Computed values

According to r²SCAN, Hf₄CoC₂ [Cmcm, orthorhombic] has a shear modulus of 117 GPa and a Young's modulus of 289 GPa.